Crystal, Symmetry, Theory, Result
As₇V₁₂, "P6̄, #174", r²SCAN, saturation magnetic polarisation Js 0.023 T; spin polarization of the density of states at the Fermi level 32 %
Pt₃Rh₄Zn, "C2/m, #12", r²SCAN, "Drude plasma frequency 3.74 eV; vF,rms 2.42 ×10⁵ m/s; ρ0λ product 9.57 ×10⁻¹⁶ Ω m²; smallest intraband plasma frequency 3.55 eV; largest intraband plasma frequency 3.87 eV; electrical resistivity times electron mean free path (ρ·λ) for transport along the best axis 9.06 ×10⁻¹⁶ Ω m²"
C12H14N4O4, P-1, r²SCAN+rVV10, effective hole mass along a direction 4 degrees from the crystallographic b axis 3.7 m_0; hole effective mass at 5 degrees from the crystallographic c direction 19 m_0
Co₄Cu₃LaO₁₂, "Im3̄, #204", r²SCAN+U, main component Vzz of the EFG tensor at La 0.52 ×10²¹ V/m²; EFG asymmetry (La) 0.40; modulus of the lanthanum nuclear quadrupole coupling e²Qq/h 2.57 MHz; highest ν_NQR(La) 0.541 MHz; main component Vzz of the EFG tensor at Cu -14.1 ×10²¹ V/m²; EFG asymmetry (Cu) 0.12